First-principles data

Task: estimate the HSE06 result for WV2Re2Al (space group Pm) (2 + 2 superlattice).
Answer: computed energy gap 0.00 eV